Simulation summary

crystal  space group  case  theory  result
(Fe$_x$Rh$_{1-x}$)$_2$O$_3$ (x = 0.75)  R$\bar{3}$c, rhombohedral  random substitutional alloy  r²SCAN+U  net spin moment m$_s$ 0.00 Bohr magnetons per atom
(V$_x$Mn$_{1-x}$)$_2$O$_5$ (x = 0.875)  Pmmn, orthorhombic  random substitutional alloy  r²SCAN+rVV10  net spin moment m$_s$ 0.00 Bohr magnetons per atom; V/V$_{Vegard}$ − 1 0.0 %
Ni$_x$Zn$_{1-x}$O (x = 0.625)  Fm$\bar{3}$m, cubic  random substitutional alloy  r²SCAN+U  net spin moment m$_s$ 0.00 Bohr magnetons per atom
Ge$_x$V$_{1-x}$S (x = 0.625)  Pnma, orthorhombic  random substitutional alloy  r²SCAN+rVV10  net spin moment m$_s$ 0.00 Bohr magnetons per atom